Compound	Space group	System	Functional	Shear modulus [GPa]	Tensile modulus [GPa]	expt.
Cs$_{2}$InAlTe$_{4}$ (cesium indium aluminum telluride)	C2	-	r2SCAN+rVV10	6	16	-
Sr$_{26}$Zn$_{12}$HfO$_{40}$ (strontium zinc hafnium oxide)	Cm	-	r²SCAN	42	109	-
intermetallic Cu$_{4}$Al$_{3}$	R$\bar{3}$	-	r²SCAN	52	139	-
Ta$_{4}$C$_{3}$N	I4/mmm	-	r²SCAN	208	517	-
Ba$_{11}$BiCu$_{6}$W$_{6}$O$_{36}$	P1	-	r2SCAN+U	51	134	-
Li$_{3}$MgSiN$_{3}$	Pbca	-	r²SCAN	71	167	-
Zn$_{2}$BeS$_{3}$ (zinc beryllium sulfide)	Cc	-	r2SCAN+rVV10	43	111	-
Cs$_{2}$NiAl$_{4}$Si$_{2}$ (cesium nickel aluminum silicide)	I4/mmm	-	PBEsol	17	38	-
intermetallic ScZr$_{2}$Rh$_{2}$	I4/mmm	-	r²SCAN	52	140	-
SrZn$_{2}$As$_{2}$ (strontium zinc arsenide)	P$\bar{3}$m1	-	r²SCAN	38	95	-
LuSbSe$_{3}$	C2/c	-	r2SCAN+rVV10	17	41	-
Fe$_{3}$N (iron nitride)	C222$_{1}$	-	r²SCAN	76	198	Fe3N (ε, P6322): shear modulus = 78 GPa, Young's modulus = 203 GPa
Nb$_{6}$As$_{7}$ (niobium arsenide)	P$\bar{6}$m2	-	r²SCAN	79	201	-
NaSc2ZrO2N2	R-3m	no spin	r²SCAN	109	264	-
Rh5Pd3Sn2	R-3m	-	r²SCAN	74	198	-
CsHf$_{12}$B$_{16}$Bi$_{7}$	P3m1	-	r2SCAN+rVV10	36	89	-
YNb$_{3}$O$_{6}$ (yttrium niobium oxide)	R$\bar{3}$	-	r²SCAN	45	120	-
Sn7Ge24TcTe32	R3m	-	r2SCAN+rVV10	24	59	-
Mg$_{3}$AsP	P3m1	-	r2SCAN+rVV10	28	74	-
Cs2CuAlCl5F	P-1	-	r²SCAN	4	9	-
SnV9O25	P-1	-	r2SCAN+U	36	83	-
CsNaLiGaAs$_{2}$	Pbcm	-	r²SCAN	15	37	-
Cs3BiS4	Pnma	-	r2SCAN+rVV10	8	20	-
NiCr2O7	C2/c	-	r2SCAN+U	34	85	-
ScRh5	Cmmm	-	r²SCAN	113	289	-
Na$_{2}$Mg$_{2}$NiAl$_{22}$Ti$_{2}$O$_{41}$	C2/m	-	r²SCAN	94	238	-
Be$_{2}$Sc$_{2}$Al$_{4}$O$_{11}$ (beryllium scandium aluminum oxide)	C2/c	-	r²SCAN	116	295	-
intermetallic PdSn$_{2}$	I4/mcm	-	r²SCAN	30	82	-
zinc-blende BAs	-	-	r²SCAN	137	310	shear modulus = 128 GPa (zincblende, single crystal, averaged), Young's modulus = 388 GPa (cubic, single crystal)
Cs16Li16Co7O28(CO4)	P1	-	r2SCAN+U	20	51	-
NdYN2	Pna21	-	r²SCAN	39	107	-
Sc$_{7}$Hf$_{12}$ZrMo$_{4}$N$_{24}$	C2	-	r²SCAN	165	409	-